- HfO2 (hafnium oxide) (P42/nmc, tetragonal), Nb substituting for Hf (Nb_Hf), biaxial ε∥ = -2% on (001), doping level 1/8: DFT (PBE) total spin moment ms of the cell 0.999 μ_B, largest local magnetic moment (spin contribution) 0.751 μ_B